Calculated properties

GGA-PBE run on B32 lithium aluminide, Cu(Li), 1 in 16 finished: ΔE_sub = 0.4 eV
r²SCAN run on Al2S3 (Cc), neutral Cu interstitial, 30-atom cell finished: computed max. energy gap near EF = 2.981 eV, computed ε(lowest unoccupied) − ε(highest occupied) = 0.000 eV [observed: undoped Al2S3 (P61): band gap = 4.1 eV]
GGA-PBEsol run on ZrTiNbN₃(010) (Imm2, No. 44), 4.4 Å film finished: E_vac − EF = 2.8 eV
r²SCAN+D3(BJ)-ATM run on YScInN₃ (Imm2, No. 44) finished: computed Eg^dir = 1.967 eV
PBE+D3(BJ) run on InGaSe₂ (Cm, No. 8) finished: average interlayer distance d = 8.128 angstrom
GGA-PBEsol run on VNbO₄ (Cmmm, No. 65) finished: average volume per atom = 11 Å3/atom
GGA-PBEsol run on vacancy-ordered double perovskite Cs2SnBr6 (Fm-3m), (111) surface, 12.5 Å film finished: average distance from each atom to its closest neighbor = 2.871 angstrom, extent of the slab's atomic coordinates along the surface normal = 9.273 angstrom, shortest interatomic distance = 2.613 angstrom
r²SCAN run on CdH₂(111) (Fm3̄m, No. 225), 11.7 Å film (remark: doubtful: the cells may differ in a second way, such as a distortion that only some of them made, so their differences needn't come from the stated change) finished: surface energy per unit area = -0.3 J/m^2